Calculated properties

Crystal, System, Theory, Shortest bond from adsorbate B to surface Ir [Å], Shortest bond from adsorbate H to surface Ir [Å], Longest B-H bond length within the adsorbate [Å]
BH3 adsorbed on an Ir(111) slab already carrying 2.5 Me-amd per nm², "1.61 nm² cell, Me-amd: N,N'-dimethylacetamidinate", rev-vdW-DF2, 2.14, 1.83, 1.33